DFT results

* Cu2InAlS4 (I-4, tetragonal): r²SCAN Cu-projected mean phonon frequency 110 cm⁻¹, In-projected mean phonon frequency 125 cm⁻¹, Al-projected mean phonon frequency 324 cm⁻¹, S-projected mean phonon frequency 273 cm⁻¹
* BaAu2SiTe4 (I222, orthorhombic), temperature: 300 K: r2SCAN+rVV10 κL ∥ a (within one 100 nm grain) 0.69 W/m-K, intragranular κ_lat along the b axis (grain size 100 nm) 0.29 W/m-K, intragrain lattice thermal conductivity along c for a grain size of 100 nm 0.51 W/m-K
* ZrCu2P2 (P-3m1, trigonal), n-type carriers: r2SCAN+SOC (remark: The undoped crystal's own electrons and holes change the coefficient by 10 μV/K or more up to 10²¹ per cm³ at 300 K, up to 10²¹ at 600 K and up to 10²¹ at 900 K, and the second set's often at heavier doping and lower temperature too. Those values hang on the overlap, and on giving electrons and holes the same relaxation time. r2SCAN can close a real gap. HSE06 gives these bands no gap) S at carrier concentration 1e+18 cm⁻³ and T = 300 K -2 μV K⁻¹, S at carrier concentration 1e+19 cm⁻³ and T = 300 K -2 μV K⁻¹, S at carrier concentration 1e+20 cm⁻³ and T = 300 K -3 μV K⁻¹, S at carrier concentration 1e+21 cm⁻³ and T = 300 K -5 μV K⁻¹
* Ba4InSbO8 (Cmmm), electrons: r2SCAN+SOC S at carrier concentration 1e+18 cm⁻³ and T = 900 K -528 μV K⁻¹, S at carrier concentration 1e+19 cm⁻³ and T = 900 K -331 μV K⁻¹, S at carrier concentration 1e+20 cm⁻³ and T = 900 K -153 μV K⁻¹
* KAlF4 (P21/m, monoclinic): r²SCAN rms atomic displacement of potassium per Cartesian direction at 0 K 0.060 Å, rms atomic displacement of aluminum per Cartesian direction at 0 K 0.045 Å, rms atomic displacement of fluorine per Cartesian direction at 0 K 0.063 Å
* B2 ScIr (Pm-3m, cubic): HSE06+SOC intrinsic S at 300 K 15 μV K⁻¹, intrinsic S at 600 K 27 μV K⁻¹, intrinsic S at 900 K 24 μV K⁻¹
* Sr5Ir3O12 (P-62m, hexagonal): r²SCAN mean Sr on-site force constant 132 N/m, mean Ir on-site force constant 547 N/m, mean O on-site force constant 182 N/m
* CaMn2PN (Cmcm, orthorhombic): r2SCAN and HSE06 ion-clamped dielectric constant 11.3, ionic dielectric constant 5.41, real part of the refractive index 3.36, double refraction 0.323, R (below Eg) 0.293, electronic polarizability αe 13.4 Å³ per formula unit
* CuSb2Xe4F20 (I-4): r2SCAN+rVV10 rms atomic displacement of copper per Cartesian direction at 0 K 0.047 Å, rms atomic displacement of antimony per Cartesian direction at 0 K 0.045 Å, rms atomic displacement of xenon per Cartesian direction at 0 K 0.046 Å, rms atomic displacement of fluorine per Cartesian direction at 0 K 0.080 Å
* Ca11(CN2)2N6 (P42/mnm): r²SCAN vibrational free energy F_vib at T = 50 K 67 meV atom⁻¹, vibrational free energy F_vib at T = 100 K 65 meV atom⁻¹, vibrational free energy F_vib at T = 200 K 55 meV atom⁻¹, vibrational free energy F_vib at T = 298 K 36 meV atom⁻¹, vibrational free energy F_vib at T = 600 K -58 meV atom⁻¹, vibrational free energy F_vib at T = 1000 K -237 meV atom⁻¹
* TlCl2 (I41/a, tetragonal): r2SCAN+rVV10 mean Tl on-site force constant 92 N/m, mean Cl on-site force constant 59 N/m
* Zn5Te4S (Imm2, orthorhombic): r2SCAN+rVV10 and r2SCAN ν of the strongest IR band 180 cm⁻¹, infrared intensity IIR of the strongest IR-active phonon 311 km/mol, IR intensity summed over all modes 1850 km/mol, highest polar LO phonon frequency 313 cm⁻¹
* 4H-ZnSe: r2SCAN+SOC intrinsic electron or hole concentration at 900 K 3.4e+14 per cm³
* goethite (FeO(OH)) (Pnma): r2SCAN+U formation energy per atom -1.49 eV atom⁻¹ [experimental value: formation enthalpy = -561.5 kJ/mol (goethite (α))]
* AuS (C2/m, monoclinic), n-type carriers: HSE06+SOC S at carrier concentration 1e+18 cm⁻³ and T = 900 K -575 μV K⁻¹, S at carrier concentration 1e+19 cm⁻³ and T = 900 K -425 μV K⁻¹, S at carrier concentration 1e+20 cm⁻³ and T = 900 K -232 μV K⁻¹, S at carrier concentration 1e+21 cm⁻³ and T = 900 K -79 μV K⁻¹
* CaPdP2O7 (Imma): r2SCAN+SOC (remark: The undoped crystal's own electrons and holes change the coefficient by 10 μV/K or more up to 10¹⁸ per cm³ at 600 K and up to 10¹⁹ at 900 K, and the second set's often at heavier doping and lower temperature too. Those values hang on the gap, and on giving electrons and holes the same relaxation time. r2SCAN usually makes a gap too narrow. HSE06 gives these bands a gap of 2.38 eV) undoped electrical conductivity over relaxation time along the a axis at 600 K 0.047 ×10¹⁸ per Ω m s, undoped electrical conductivity over relaxation time along the a axis at 900 K 0.80 ×10¹⁸ per Ω m s, undoped electrical conductivity over relaxation time along the b axis at 600 K 0.00028 ×10¹⁸ per Ω m s, undoped electrical conductivity over relaxation time along the b axis at 900 K 0.0044 ×10¹⁸ per Ω m s, undoped electrical conductivity over relaxation time along the c axis at 600 K 0.0026 ×10¹⁸ per Ω m s, undoped electrical conductivity over relaxation time along the c axis at 900 K 0.029 ×10¹⁸ per Ω m s
* Ba2HoTaO6 (I4/m): HSE ion-clamped dielectric constant 4.07, real part of the refractive index 2.02, double refraction 0.007, R (below Eg) 0.114, electronic polarizability αe 18.1 Å³ per formula unit
* BaCaMgAsP (Cmc21, orthorhombic): r2SCAN+rVV10 distance to the convex hull 4 meV atom⁻¹, cohesive energy 3.87 eV atom⁻¹, ρ 3.76 g/cm³
* Sr2ZnAs2 (Ibam, orthorhombic), temperature: 300 K: r2SCAN+rVV10 median mean free path of heat-carrying phonons 20 nm, v_median of heat-carrying phonons 2.1 km s⁻¹, median phonon lifetime (heat-carrying modes) 8.2 ps
* PtAs2 (Pa-3): r²SCAN Pt-projected mean phonon frequency 145 cm⁻¹, As-projected mean phonon frequency 217 cm⁻¹
* FePdF6 (R-3, rhombohedral): r2SCAN+U (remark: without LO-TO splitting) top zone-centre optical mode 577 cm⁻¹
* Cu2GeS3 (Cmc21, orthorhombic), temperature: 300 K: r²SCAN κL ∥ a (within one 100 nm grain) 2.8 W/m-K, intragranular κ_lat along the b axis (grain size 100 nm) 2.7 W/m-K, intragrain lattice thermal conductivity along c for a grain size of 100 nm 3.1 W/m-K
* CdGa2SnAs4 (I-42m): r2SCAN+rVV10 Cd-projected mean phonon frequency 108 cm⁻¹, Ga-projected mean phonon frequency 165 cm⁻¹, Sn-projected mean phonon frequency 139 cm⁻¹, As-projected mean phonon frequency 177 cm⁻¹
* KCu3S2 (C2/m): r²SCAN vibrational free energy F_vib at T = 50 K 28 meV atom⁻¹, vibrational free energy F_vib at T = 100 K 22 meV atom⁻¹, vibrational free energy F_vib at T = 200 K 0.0 meV atom⁻¹, vibrational free energy F_vib at T = 298 K -34 meV atom⁻¹, vibrational free energy F_vib at T = 600 K -181 meV atom⁻¹, vibrational free energy F_vib at T = 1000 K -435 meV atom⁻¹